At the r²SCAN level, Fe2CoRhN in P4/mmm shows a theoretical density of 8.59 g cm⁻³, an energy relative to the most stable decomposition products of 76 meV atom⁻¹, a cohesive energy of the solid of 4.97 eV/atom and a DOS(E_F) of 0.54 per eV per atom.

At the r²SCAN with independent particles and HSE06's gap, at 589 nm level, fergusonite lutetium tantalate in No. 15 (gap: HSE06, wavelength: 589, thickness: 500) shows a refractive index n at 589 nm (below the direct band gap) of 2.10 and a birefringence at 589 nm (if below the direct band gap) of 0.104.

At the r²SCAN+U+rVV10 level, the chromium vanadium oxide CrVO5 in No. 85 shows a V/N of 12.0 A^3/atom.

At the HSE06 level, the strontium mercury cadmium fluoride SrHgCdF6 in No. 190 shows a calculated smallest direct gap of 4.42 eV.